{"compound": "hydrogenated amorphous silicon carbide (SiC:H) with 42% H (modelled as Si40C44H60)", "system": "one H2 molecule, at one cell's bottleneck, centred 1.78 Å from the nearest atom of the undisturbed glass, closest contact H to H 1.68 Å", "method": "r2SCAN on r2SCAN+rVV10 geometries", "remark": "not checked against measurements; the glass is a bond-switching model", "permeation barrier (highest point on the lowest-barrier path through the glass, relative to the free gas) [eV]": 0.53, "migration barrier from the lowest-energy site to the highest saddle point on the most favorable path through the glass [eV]": 0.52}
{"compound": "the reaction CH3CN* → CH2CN* + H* on Mo(110)", "method": "harmonic transition-state theory on rev-vdW-DF2", "remark": "this method missed its lab check on barriers", "log10 kf(200 °C) in s⁻¹": 4.6, "log10 kf(300 °C) in s⁻¹": 6.1, "log10 kf(400 °C) in s⁻¹": 7.1, "300 °C reverse rate constant per site at unit coverages, log10(k/s⁻¹)": 7.3, "base-10 logarithm of the reactive sticking coefficient at 300 °C": 0.0}
{"compound": "gas-phase reaction GaHMe2 → GaMe2 + H", "method": "PBE0-D3(BJ)", "reactant Ga-H distance to the leaving group [angstrom]": 1.565, "total Wiberg-Mayer bond order to the leaving ligand": 0.92, "k_rel (relaxed force constant) of the bond undergoing dissociation [N/m]": 216, "sum of Bader atomic charges over the leaving ligand in the reactant [e]": -0.42, "De to unrelaxed fragments [kJ mol⁻¹]": 340}
{"compound": "gaseous ZrH3Cl", "system": "name: chlorotrihydridozirconium", "method": "B2GP-PLYP-D3(BJ)//ωB97X-D3(BJ)", "remark": "not checked against measurements", "vertical ionization energy [eV]": 11.06, "first adiabatic ionization energy (cation relaxes to a rearranged structure) [eV]": 8.27, "vertical electron affinity EA_v [eV]": 0.74, "adiabatic electron affinity [eV]": 1.09, "vertical detachment energy of the anion [eV]": 1.35}
{"compound": "gas-phase reaction Sc(iBu)3 → ScH(iBu)2 + Me2C=CH2", "method": "transition-state theory on ωB97M-V//PBE0-D3(BJ)", "remark": "not checked against measurements; the saddle lies below the separated products", "log10 of the high-pressure-limit unimolecular rate constant k∞ in s⁻¹ at 200 °C": 5.7, "log10 of the high-pressure-limit unimolecular rate constant k∞ in s⁻¹ at 300 °C": 7.0, "log10 of the high-pressure-limit unimolecular rate constant k∞ in s⁻¹ at 400 °C": 7.9}
{"compound": "hcp Ru(0001) / 3 atomic planes of Ta-terminated rock-salt TaN(111) / CsCl-type RuAl(110) junction", "system": "films in order from the bottom, supercell of 21/16/11 surface cells, strained ≤ 2.7% to match, close-packed rows of each film at 11° then 11° to those of the film below", "method": "r²SCAN", "remark": "an idealized interface", "interface spacing between the bottom Ru and TaN [angstrom]": 2.21, "closest Ru-N approach between the lower Ru and the TaN [angstrom]": 3.45, "closest Ru-Ta approach between the lower Ru and the TaN [angstrom]": 2.43}
{"compound": "amorphous SiO2 with 4.1 × 10¹⁴ Si-CH3 groups/cm²", "system": "etch step (*O)2Si(CH3)2 + HF(g) + H2O(g) → (*O)SiF(CH3)2 + *OH + H2O(g) (HF breaking the Si-O back bond, with H2O as the proton's relay), 1.45 nm² slab cell, reaction at the Si with starting bonds of 1.64 and 1.65 Å to O and 1.84 and 1.85 Å to C, of which the 1.65 Å one is cleaved", "method": "HSE06-D3(BJ)//r2SCAN+rVV10 with a ωB97M-V cluster correction", "remark": "r2SCAN+rVV10 missed its lab check on barriers; a lower adsorbed state, with the proton already passed, may exist; may include the release of crowding strain; one patch of a glass that a learned potential made; one site of one small amorphous model", "activation barrier relative to the adsorbed reactants [eV]": 1.41}
{"compound": "gaseous Ru(CO)3(PH3)", "system": "name: tricarbonyl(phosphine)ruthenium", "method": "ωB97X-D3(BJ)", "zero-point energy EZP [eV]": 1.451}
{"compound": "low-density a-InGaZnO4 (ρ = 5.24 g/cm³)", "system": "In atom (with a share of the trapped electrons; neighbours O at 2.13, 2.14 and 2.29 Å; nearest metal In at 2.92 Å; 2.65 Å from the defect) at interstitial H (charge -1; as a hydroxyl; nearest metals Zn at 2.4 Å, Ga at 2.6 Å, In at 2.6 Å, In at 2.7 Å and Ga at 2.9 Å)", "method": "r²SCAN", "remark": "not checked against measurements; a learned potential made the glass; metals trap two of the electrons, and in HSE06 such forms are almost never as stable as charge +1; without the cell's charged background, about 0.2 eV higher per unit of positive charge; with the core hole its sign may differ", "In 1s BE shift (initial state only) vs. mean In BE of the defect-free film [eV]": 0.32, "In 1s binding energy shift without final-state effects, relative to the same atom in the absence of the defect [eV]": 0.71}
{"compound": "H-covered Si(110)", "system": "reaction SiH3(g) + H* → SiH4(g) (abstraction by a radical) at a surface Si atom, 1.25 nm² cell", "method": "HSE06-D3(BJ)//r2SCAN+rVV10 with a CCSD(T) cluster correction", "remark": "r2SCAN+rVV10 missed its lab check on barriers; no saddle was found; the barrier from the intact adsorbed state is unknown", "energetic span of the reaction path, desorption included (largest rise from any state to a later one) [eV]": 0.19}
{"compound": "bare TiN(100)", "system": "reaction MoCl5 → MoCl4* + Cl* at a full inhibitor layer of CF3COOH (bound by CF3COOH → C2O2F3* + ½ H2; 5.6 per nm²), 1.78 nm² cell, gas at 10 Pa", "method": "transition-state theory on optB88-vdW//r2SCAN+rVV10", "remark": "not checked against measurements; from a constrained structure, not a true saddle; the final products' energy is unknown; with estimated vibrations", "lg(r_net / s⁻¹) per site, competing pathways excluded, T = 250 °C": -25.3, "lg(r_net / s⁻¹) per site, competing pathways excluded, T = 400 °C": -20.2, "lg(r_net / s⁻¹) per site, competing pathways excluded, T = 550 °C": -16.9}
{"compound": "a stack of HfO2/SiO2 on Si0.75Ge0.25(001) strained to Si", "system": "interface 2, the first interface of SiO2 with HfO2", "method": "HSE", "remark": "one small model of the interface; the alloy is an ordered stand-in; this method missed its lab check", "VBO, E_VBM(a-SiO2) − E_VBM(a-HfO2) [eV]": -0.31, "conduction band step going from amorphous SiO2 up to amorphous HfO2 [eV]": -1.61}
{"compound": "freestanding HfO2 membrane with (110) faces and 8 cation layers, derived from the cubic Fm-3m polymorph", "system": "H2O coverage of 3 per 36 Å² on each side", "method": "r2SCAN on r2SCAN+rVV10 geometries", "remark": "the same calculation in r2SCAN+rVV10 missed its lab check; the film left that phase as it relaxed, and what it became depends on the search; rough, as the bare film leaves this phase", "[E(slab + n H2O) − E(bare slab) − n E(H2O)]/n [eV]": -1.654}
{"compound": "gallium–arsenic neutral-atom pair in isolation", "system": "ΔE = E_pair − ΣE_atom, lowest electronic state identified", "method": "scalar-relativistic MP2", "remark": "not checked against measurements", "interaction potential at an internuclear distance of 0.25 Å [eV]": 10404.2, "interaction potential at an internuclear distance of 0.7 Å [eV]": 529.8, "interaction potential at an internuclear distance of 0.8 Å [eV]": 297.3, "interaction potential at an internuclear distance of 0.9 Å [eV]": 170.9, "interaction potential at an internuclear distance of 1 Å [eV]": 102.1, "interaction potential at an internuclear distance of 1.1 Å [eV]": 62.86}
{"compound": "gas-phase protolysis WH2Cp2 + HI → WH2CpI + CpH", "method": "ωB97X-D3(BJ)", "ΔS of reaction at 1 bar and 298 K [J/(mol K)]": 54.8, "ΔZPE of reaction [kJ mol⁻¹]": 5.5}
{"compound": "bare W(110)", "system": "ordered monolayer of the phosphonic acid C4H11O3P (R-PO(OH)2 → RPO3H* + ½ H2, R = butyl), 3.54 molecules per nm², 1 per cell", "method": "rev-vdW-DF2", "remark": "this kind of calculation missed its lab check", "film thickness from the topmost atom of the uncoated substrate to the topmost atom of the monolayer, ignoring hydrogen [angstrom]": 6.2}
{"compound": "atomic O adsorbed on Ir(111) precovered with 5.8 CH per nm²", "system": "1.03 nm² cell", "method": "rev-vdW-DF2", "remark": "this method missed its lab check on clean surfaces", "formation energy referenced to gas-phase H2O and H2 [eV]": 0.94, "weakening of adsorption relative to the clean surface (positive if weaker) [eV]": 0.49}
{"compound": "excess hydrogen atom in a-WSi2", "system": "in one cell, at the most stable site, with nearby atoms W 1.74, Si 2.11, Si 2.39 Å away", "method": "r²SCAN", "remark": "a learned potential made the glass", "q_Bader(H) [e]": -0.33, "est. partial vol. of H [Å3]": 2.7, "max. host atom displacement (Si moves most) [angstrom]": 0.14}
{"compound": "B substituting for Si at the coincidence interface of tetragonal MoSi2(110) with Ta-terminated WC-type TaN(0001)", "system": "one solute atom per 0.71 nm², matched at 4:9 surface cells, rotated by 0.1°, TaN strained by 2.8% and 2.5%", "method": "GGA-PBEsol", "remark": "not checked against measurements; an idealized interface, with no sites tried inside the TaN", "energy of the solute at its most stable segregation site minus that on a substitutional site in bulk MoSi2 [eV]": -1.04}
{"compound": "β-Si3N4", "system": "Fe in an interstitial position, most stable configuration on the diffusion path", "method": "HSE", "remark": "not checked against measurements", "defect relaxation volume in charge state +1 at EF = E_VBM [Å3]": 1.8, "relaxation volume ΔV_rel of the +1 charge state, Fermi energy at the conduction band edge [Å3]": 4.0}
{"compound": "Sc-substituted polar orthorhombic HfO2 with Sc on 6.25% of cation sites, having compensating vacancies on 1.56% and uncompensated vacancies on 3.12% of its O sites", "system": "no applied stress, random alloy modelled by one Hf30Sc2O61 SQS, single-domain, axis convention: 1 the longest axis, 3 parallel to P on the fluorite-referenced branch", "method": "LDA", "remark": "not checked against measurements", "piezoelectric tensor element e33 [C/m²]": -1.62, "piezoelectric tensor element e31 [C/m²]": -1.06, "piezoelectric tensor element e32 [C/m²]": -1.27, "piezoelectric tensor element e15 [C/m²]": -0.13, "piezoelectric tensor element e24 [C/m²]": 0.66}
{"compound": "regular network Zn-O bond near the interface of a-In3GaZn2O8 with an a-Al2O3 overlayer", "system": "0.6 Å into the amorphous In3GaZn2O8 from interface 2, total charge 0, reaction: Zn-O + H2 → Zn-H + H-O", "method": "r2SCAN+rVV10", "remark": "one path at one site in one model; may include a change elsewhere in the stack; the reactants have a lower arrangement; not checked against measurements", "barrier for the forward reaction [eV]": 0.14, "reaction energy [eV]": -0.89}
{"compound": "gas-phase reaction Hf(NEt2)4 + H2S → Hf(NEt2)3(SH) + HNEt2", "method": "transition-state theory on ωB97M-V//PBE0-D3(BJ)", "remark": "not checked against measurements; the barrier from the reactants' complex may be much higher", "log10 of the rate per molecule in s⁻¹ at a co-reactant partial pressure of 100 Pa and 200 °C": 0.4, "log10 of the rate per molecule in s⁻¹ at a co-reactant partial pressure of 100 Pa and 300 °C": 0.6, "log10 of the rate per molecule in s⁻¹ at a co-reactant partial pressure of 100 Pa and 400 °C": 0.7}
{"compound": "solid Zn(C9H16NO2)2 (C9H16NO2 has SMILES CCOC([O-])=CC(C)=NC(C)C)", "system": "P21/c molecular crystal with 4 formula units in the primitive unit cell", "method": "rev-vdW-DF2", "D_calc [g/cm³]": 1.300, "unit-cell length along the unique axis [angstrom]": 14.023}